At the r2SCAN level, the (110) facet of NbSnTi2 [#40] (t_film = 6.4 Å) shows a surface energy γ of 1.83 J/m².

According to r2SCAN, the (11-20) facet of CoMn3Si2V2 [#160] (t_film = 3.9 Å) (remark: doubtful) has a surface energy γ of 2.22 J/m².